Calculated properties

Pb2ZrO2Se2 (I4/mmm, no. 139), +1% [110] uniaxial strain by SOGGA -> harmonic mean of the directional hole effective masses 0.260 mₑ, elastic strain energy 1.210 meV atom⁻¹, uniaxial stress (tension positive) 2.073 GPa
SnSTe (F-43m, no. 216) by PET-OMAD-S (machine-learned potential) -> bulk modulus K 38 GPa
GaAl3N2As2 (Cm), -0.5% biaxial strain in the (010) plane by DFT (PBEsol) -> average volume per atom 16 Å³/atom
Ba6TiO8 (Fm-3m, no. 225) by SevenNet-l3i5 (machine-learned potential) -> vL (polycrystal) 4.863 km s⁻¹, vt (polycrystal) 2.741 km s⁻¹, Debye temperature ΘD from the average sound velocity 329.0 K
alpha-cristobalite GeO2 (P41212), +2.4% biaxial strain in the (100) plane by HSE06 hybrid DFT -> conduction-band effective mass 0.46 mₑ
Mn4N3 (I4/mmm, no. 139) by RPA@PBEsol (remark: doubtful: it includes the strain energy of another functional's geometry) -> enthalpy of formation -0.2 eV per atom
Sr2BiSbO6 (R-3), on the lattice of Ca2BiSbO6 by B3PW91 -> calculated Eg^dir 4.648 eV, median optical transition energy E_med 9.522 eV
RaSiCl6 (R-3, no. 148) by PET-MAD-S 1.6 (machine-learned potential) (remark: without LO-TO splitting) -> highest Γ-point phonon frequency 370 cm-1
2H-NbSe2, +1% [11-20] uniaxial strain by r2SCAN+D3(BJ) -> density of states N(E) averaged over approximately EF ± 0.2 eV 0.935 states/eV per atom, elastic strain energy 0.840 meV atom⁻¹, uniaxial stress (tension positive) 1.235 GPa
Y5Nb2O12 (C2/m) by MACE-MPA-0 (machine-learned potential) -> bulk modulus K 149 GPa
L21 MnPd2In by DFT (PBEsol) -> atomic orbital magnetic moment (most magnetic element) 0.012 μ_B
La2Y3PdPt (P-1), -0.75% biaxial strain in the (001) plane by r2SCAN meta-GGA -> maximum first-shell Y–neighbour separation r_max 3.056 Å, out-of-plane strain ε⊥ for the (001) orientation 0.716 %
delta-Ni2Al3 by WC -> density of states N(E) averaged over approximately EF ± 0.2 eV 0.260 states/eV per atom
PbCdSn2Se4 (I4/mmm, no. 139) by AM05 -> density of states N(E) averaged over approximately EF ± 0.2 eV 0.063 states/eV per atom
Cs2NaTiCl6 (Fm-3m, no. 225), at 3 GPa by SOGGA11 -> spin polarisation near the Fermi level 100 %, maximum site-projected spin moment 0.880 μ_B
Ge5S2Se8 (C2/m) by rev-vdW-DF2 -> density of states N(E) averaged over approximately EF ± 0.4 eV 0.351 states/eV per atom
Zr2PdSi2 (Immm), at 1.5 GPa by r2SCAN meta-GGA -> density of states N(E) averaged over approximately EF ± 0.2 eV 0.564 states/eV per atom
O3-NaCoO2 by r2SCAN meta-GGA -> lattice parameter along the a axis 2.884 Å, c-axis lattice parameter 15.45 Å, ρ 5.100 g/cm^3, average distance from each atom to its closest neighbor 2.027 Å [lab value: a = 2.88, c = 15.58 Å (rhombohedral, ABCABC oxygen packing, powder)]
C3I3N3 (R-3c, no. 167), at 1.5 GPa by r2SCAN+D3(BJ) -> conduction-band effective mass 1.05 mₑ
C8O4S2 (Pnnm, no. 58) by rVV10 (remark: doubtful) -> conduction-band effective mass 2.60 mₑ
Ag3TeSe4 (Cmmm, no. 65), +0.5% [001] uniaxial strain by PET-OMat-S (machine-learned potential) (remark: doubtful: the cells may differ in a second way, such as a distortion that only some of them made, so their differences needn't come from the stated change) -> elastic strain energy -5.174 meV atom⁻¹, uniaxial stress (tension positive) 0.192 GPa
Co2PtPd (P4/mmm, no. 123) by AM05 -> calculated energy band gap 0.0 eV
C10H16N2O8Pd (P1), at 1 GPa by rVV10 -> maximum first-shell C–neighbour separation r_max 1.501 Å, (V − V0)/V0 -4.076 %
ordered In0.2Sc0.8N (I4/m, no. 87) by PET-OMat-S (machine-learned potential) -> average volume per atom 12 Å³/atom